With HSE06 on r2SCAN geometries, we obtain for an O atom (bonded to 2 In and 1 Zn; to 2 In and 2 Zn without the defect; 3.21 Å from the defect) at an O vacancy holding two H (charge +2; as one H on metal and a hydroxyl; the missing O was bonded to 2 In and 1 Zn; nearest metals Zn at 1.8 Å, In at 2.2 Å, In at 2.5 Å, In at 3.4 Å and In at 3.4 Å) in In-Zn-O in the amorphous phase (In:Zn at. ratio 5:1) (remark: such values missed their lab check; a learned potential made the glass) a C_Q (e²qQ/h) of ¹⁷O of -3.21 MHz.
Calculations on an O atom (bonded to 2 In and 1 Ga; 3.06 Å from the defect) at interstitial H (charge -1; as H on metal; nearest metals Ga at 1.6 Å, In at 2.3 Å, In at 2.9 Å, In at 3.5 Å and In at 3.6 Å) in In-Ga-O in the amorphous phase (In:Ga at. ratio 2:1) with HSE06 on r2SCAN geometries (remark: such values missed their lab check; a learned potential made the glass; usually not the lowest form at this charge; includes a lasting rearrangement of the glass) yield a C_Q (e²qQ/h) of ¹⁷O of 5.79 MHz.
Calculations on an O atom (bonded to 1 In, 1 Ga and 1 Zn; 2.86 Å from the defect) at an O vacancy holding one H (charge -1; as H on metal; the missing O was bonded to 1 In, 1 Ga and 2 Zn; nearest metals In at 2.0 Å, Zn at 2.0 Å, Zn at 2.1 Å, Ga at 2.2 Å and Zn at 3.4 Å) in amorphous 1:1:2 indium-gallium-zinc oxide with LAK on r2SCAN geometries (remark: such values missed their lab check; a learned potential made the glass; metals trap two of the electrons, and in HSE06 such forms are almost never as stable as charge +1) yield a C_Q (e²qQ/h) of ¹⁷O of 4.84 MHz.
With HSE06 on r2SCAN geometries, we obtain for an O atom (bonded to 1 In, 1 Ga and 1 Zn; 2.54 Å from the defect) at an O vacancy (charge +2; the missing O was bonded to 2 In and 1 Zn; nearest metals In at 1.7 Å, In at 2.4 Å, Zn at 2.8 Å, Ga at 3.1 Å and Zn at 3.5 Å) in amorphous In-Ga-Zn oxide (In:Ga:Zn = 2:1:2) (remark: such values missed their lab check; a learned potential made the glass; the sign means little, as η is near 1) a C_Q (e²qQ/h) of ¹⁷O of -5.20 MHz.
Calculations on an O atom (bonded to 3 In at 2.06 to 2.14 Å) in amorphous 3:2:1 indium-gallium-zinc oxide (defect-free, quenched sample 5) with HSE06 on r2SCAN geometries (remark: such values missed their lab check; a learned potential made the glass; the sign means little, as η is near 1) yield a C_Q (e²qQ/h) of ¹⁷O of -3.94 MHz.
With HSE06 on r2SCAN geometries, we obtain for an O atom (bonded to 1 In and 2 Zn; 3.68 Å from the defect) at an O vacancy holding one H (charge -1; as H on metal; the missing O was bonded to 2 In and 2 Zn; nearest metals Zn at 1.9 Å, In at 2.1 Å, In at 2.3 Å, Zn at 2.7 Å and Zn at 3.2 Å) in In-Zn-O in the amorphous phase (In:Zn at. ratio 1:2) (remark: such values missed their lab check; a learned potential made the glass; it may ionize in a larger cell; metals trap two of the electrons, and in HSE06 such forms are almost never as stable as charge +1) a C_Q (e²qQ/h) of ¹⁷O of 5.09 MHz.
With LAK on r2SCAN geometries, we obtain for an O atom (bonded to 2 In and 1 Ga; 3.32 Å from the defect) at an O vacancy (charge +2; the missing O was bonded to 2 In and 1 Ga; nearest metals In at 1.7 Å, Ga at 2.1 Å, In at 2.5 Å, Ga at 2.8 Å and Zn at 3.0 Å) in amorphous In-Ga-Zn oxide (In:Ga:Zn = 2:3:1) (remark: such values missed their lab check; a learned potential made the glass; includes a lasting rearrangement of the glass) a C_Q (e²qQ/h) of ¹⁷O of 4.56 MHz.
With LAK on r2SCAN geometries, we obtain for an O atom (bonded to 1 In and 2 Ga; 2.81 Å from the defect) at interstitial H (charge -1; as a hydroxyl; nearest metals In at 2.5 Å, In at 2.5 Å, Ga at 2.5 Å, Ga at 2.6 Å and In at 2.6 Å) in amorphous In-Ga oxide (In:Ga = 1:2) (remark: such values missed their lab check; a learned potential made the glass; metals trap two of the electrons, and in HSE06 such forms are almost never as stable as charge +1) a C_Q (e²qQ/h) of ¹⁷O of 4.34 MHz.
Calculations on an O atom (bonded to 1 In, 1 Ga and 2 Zn; 2.54 Å from the defect) at an O vacancy with one H 3.9 Å away (charge +1; as H on metal; the missing O was bonded to 1 In and 3 Zn; the metals nearest to the vacant site are Zn at 2.0 Å, Zn at 2.1 Å, Zn at 2.4 Å, In at 2.5 Å and In at 3.0 Å) in amorphous In-Ga-Zn oxide (In:Ga:Zn = 3:1:1) with r²SCAN (remark: such values missed their lab check; a learned potential made the glass) yield a C_Q (e²qQ/h) of ¹⁷O of -3.00 MHz and a quadrupole asymmetry parameter η of 0.81.
With HSE06 on r2SCAN geometries, we obtain for an O atom (bonded to 1 In and 2 Zn at 1.92 to 2.05 Å) in amorphous 1:1:4 indium-gallium-zinc oxide (defect-free, quenched sample 6) (remark: such values missed their lab check; a learned potential made the glass; the sign means little, as η is near 1) a C_Q (e²qQ/h) of ¹⁷O of -5.03 MHz.
With HSE06 on r2SCAN geometries, we obtain for an O atom (bonded to 1 Ga and 3 Zn at 1.89 to 2.08 Å) in Ga-Zn-O in the amorphous phase (Ga:Zn at. ratio 1:5) (defect-free, quenched sample 5) (remark: such values missed their lab check; a learned potential made the glass) a C_Q (e²qQ/h) of ¹⁷O of -3.15 MHz.
Calculations on an O atom (bonded to 2 In and 1 Ga; 2.02 Å from the defect) at two interstitial H from a split H2 (charge 0; as one H on metal and a hydroxyl; the metals nearest to either H are In at 1.7 Å, Zn at 2.5 Å, Ga at 2.6 Å, In at 2.6 Å and Ga at 3.0 Å) in amorphous 2:1:1 indium-gallium-zinc oxide with HSE06 on r2SCAN geometries (remark: such values missed their lab check; a learned potential made the glass; the structure isn't a minimum in HSE06) yield a C_Q (e²qQ/h) of ¹⁷O of 2.77 MHz.
With HSE06 on r2SCAN geometries, we obtain for an O atom (bonded to 1 In, 1 Ga and 1 Zn at 1.87 to 2.03 Å) in amorphous 1:3:2 indium-gallium-zinc oxide (defect-free, quenched sample 6) (remark: such values missed their lab check; a learned potential made the glass) a C_Q (e²qQ/h) of ¹⁷O of 5.83 MHz.
With r²SCAN, we obtain for an O atom (bonded to 2 In and 1 Zn; 3.27 Å from the defect) at an O vacancy holding one H (charge +1; as H on metal; the missing O was bonded to 4 In; nearest metals In at 2.1 Å, In at 2.2 Å, In at 2.4 Å, In at 2.7 Å and Zn at 3.0 Å) in amorphous 2:1:3 indium-gallium-zinc oxide (remark: such values missed their lab check; a learned potential made the glass) a C_Q (e²qQ/h) of ¹⁷O of 4.59 MHz and a quadrupole asymmetry parameter η of 0.55.
With HSE06 on r2SCAN geometries, we obtain for an O atom (bonded to 3 In and 1 Zn; 3.09 Å from the defect) at interstitial H (charge -1; as H on metal; nearest metals In at 1.9 Å, In at 2.0 Å, Zn at 2.9 Å, In at 3.1 Å and In at 3.1 Å) in In-Zn-O in the amorphous phase (In:Zn at. ratio 2:1) (remark: such values missed their lab check; a learned potential made the glass; usually not the lowest form at this charge) a C_Q (e²qQ/h) of ¹⁷O of -2.16 MHz.
With LAK on r2SCAN geometries, we obtain for an O atom (bonded to 1 In and 2 Ga; 2.71 Å from the defect) at an O vacancy holding one H (charge -1; as H on metal; the missing O was bonded to 1 In and 2 Ga; nearest metals Ga at 1.6 Å, Ga at 1.6 Å, In at 2.3 Å, In at 3.4 Å and Ga at 3.6 Å) in In-Ga-O in the amorphous phase (In:Ga at. ratio 1:1) (remark: such values missed their lab check; a learned potential made the glass; metals trap two of the electrons, and in HSE06 such forms are almost never as stable as charge +1) a C_Q (e²qQ/h) of ¹⁷O of 3.65 MHz.